Simulation summary

r2SCAN meta-GGA run on 6H-SiC [P63mc] finished: lowest q = 0 optical phonon frequency ν_opt (minus sign if imaginary) = 147.4 cm⁻¹, average κ_L at 300 K = 354.8 W/(m K), lattice thermal conductivity κ_⊥ (normal to c) at 300 K = 401.3 W/(m K), c-axis lattice thermal conductivity at 300 K = 261.8 W/(m K), average κ_L at 300 K (isotopically pure) = 400.9 W/(m K); vs lab value: thermal conductivity 4.9 W/(cm K) (6H, 293 K, doping 1e17 cm-3), thermal conductivity 4.9 W/(cm K) (6H, in the basal plane, 298 K), thermal conductivity 273 W/(m K) (6H, single crystal, along c, 300 K, semi-insulating)
HSE06+D3(BJ) run on La4Te3SeS2 [Pm] (remark: doubtful) finished: average electron effective mass = 0.45 m₀
r2SCAN meta-GGA run on TaNb6In [Pm-3] finished: N(E) within ~0.2 eV of E_F = 0.864 states/eV per atom
r²SCAN+D3(BJ)-ATM run on Ti2N2O [Fmmm] finished: mean electronic dielectric constant ε_∞ = 7.974, zero-frequency electronic refractive index (directional average) = 2.824
r²SCAN+rVV10 run on LaYS2 [R-3m] finished: volume = 23.0 Å³ per atom
PET-MAD-S 1.6+D3(BJ) (machine-learned potential) run on LiAgZnSiSe4 [I-4] finished: lowest q = 0 optical phonon frequency ν_opt (minus sign if imaginary) = 52.07 cm⁻¹
HSE06 hybrid DFT run on FrCdCl3 [Pm-3m] finished: lattice parameter a = 5.310 Å, calculated density = 4.901 g/cc, avg. NN distance r_NN = 2.875 Å, average distance from Cl to its 2 nearest neighbors = 2.655 Å
DFT-LDA run on CaMg5P4 [P-3m1] finished: mean electronic dielectric constant ε_∞ = 8.749, zero-frequency electronic refractive index (directional average) = 2.958, birefringence (n_e − n_o) = 0.107
v2-sregTM run on Cu2ZnZrSe4 [I-42m], +3% shear strain between [001] and [100] finished: calculated smallest valence-to-conduction band gap at the same k-point = 0.913 eV
DFT (PBEsol) run on Pt2AgCu5 [P4/mmm] finished: C33 = 214.5 GPa, C44 = 93.15 GPa, ν_H = 0.358, longitudinal sound velocity v_l (polycrystalline) = 4.545 km/s, speed of sound (shear waves, polycrystal) = 2.140 km/s, Debye temperature Θ_D from the average sound velocity = 305.2 K
DFT (PBEsol) run on NaAlSbH [P63mc], on the lattice of NaAlAsH finished: calculated energy gap = 0.83 eV
DFT-LDA run on Cs2Na2TiTe4 [C222] finished: calculated energy gap = 1.25 eV
DFT (PBEsol) run on NaCl-type CaSe finished: volume = 25.4 Å³ per atom
G0W0+BSE run on hcp Ar [P63/mmc], at 8 GPa finished: E_b (lowest direct exciton) = 1.333 eV, first bright exciton energy E_X = 12.32 eV, n(589 nm) with excitonic effects = 1.536; vs lab value: Ar (solid, Fm-3m) at ambient pressure: exciton binding energy 2.1 eV (single crystal, n=1 Frenkel exciton), refractive index 1.29 (at 488 nm, 60 K)
vdW-DF-cx run on TaMn2 [I4/mmm] finished: lowest q = 0 optical phonon frequency ν_opt (minus sign if imaginary) = 91.75 cm⁻¹
HSE06 hybrid DFT run on NbZrN [P4/nmm] finished: E_form = -0.85 eV/atom
PBEsol+DMFT run on HfV3Si2C2 [P3m1] finished: max. long-lived d moment (PM state) = 0.220 μB, largest instantaneous d-shell moment m_inst = 1.782 μB, mass enhancement factor = 1.198
DFT (PBEsol) run on Ti3C [R-3c] (remark: without LO-TO splitting) finished: highest-frequency Γ mode without LO–TO splitting = 632 cm⁻¹
optB88-vdW run on CdSnS2 [P4/mmm] finished: lowest q = 0 optical phonon frequency ν_opt (minus sign if imaginary) = 49.07 cm⁻¹
HSE06 hybrid DFT run on KCoSe2 [R3m] (remark: doubtful) finished: harmonic average of the effective mass of holes over crystal directions = 0.593 m₀
r2SCAN meta-GGA run on ordered Sc0.75In0.25N [Pmmm], +2.4% biaxial strain in the (010) plane finished: volume = 12.2 Å³ per atom
RS-DDH run on ScAlN2 [P3m1] finished: calculated energy gap = 4.48 eV
HSE06 hybrid DFT run on InSc2AlSb4 [R3m], on the lattice of InGa2AlSb4 finished: calculated smallest valence-to-conduction band gap at the same k-point = 1.603 eV
r2SCAN meta-GGA run on FrCsAgInCl6 [F-43m] finished: static dielectric constant = 8.4
optB88-vdW run on WSTe [R3m], -0.5% biaxial strain in the (0001) plane finished: strain energy = 0.739 meV per atom, mean in-plane stress σ_∥ (positive = tensile) = -1.031 GPa
DFT (PBEsol) run on KNa2LaI6 [R3] finished: lowest q = 0 optical phonon frequency ν_opt (minus sign if imaginary) = 26.46 cm⁻¹, mean electronic dielectric constant ε_∞ = 3.546, zero-frequency electronic refractive index (directional average) = 1.883, birefringence (n_e − n_o) = 0.008
DFT (PBEsol) run on In3Ga2N4As [R3m] finished: N(E) within ~0.2 eV of E_F = 0.037 states/eV per atom
DFT (PBEsol) run on ScVO4 [Cmcm] finished: speed of sound (shear waves, polycrystal) = 3.689 km/s, Debye temperature Θ_D from the average sound velocity = 520.3 K
PET-MAD-S 1.6 (machine-learned potential) run on Zr2AgAuZn2 [P-6m2], at 7.5 GPa (remark: without LO-TO splitting) finished: highest-frequency Γ mode without LO–TO splitting = 246 cm⁻¹
rVV10 run on Hg2SbPO4I2 [Pm] finished: E_form = -0.95 eV/atom
HSE06 hybrid DFT run on cubic perovskite BaMoO3 [Pm-3m] (remark: without LO-TO splitting) finished: highest-frequency Γ mode without LO–TO splitting = 543 cm⁻¹
DFT (PBEsol) run on BaMnGa2Ge [P4/mmm], +1.2% biaxial strain in the (100) plane finished: N(E) within ~0.2 eV of E_F = 0.421 states/eV per atom, strain energy = 4.050 meV per atom, mean in-plane stress σ_∥ (positive = tensile) = 2.570 GPa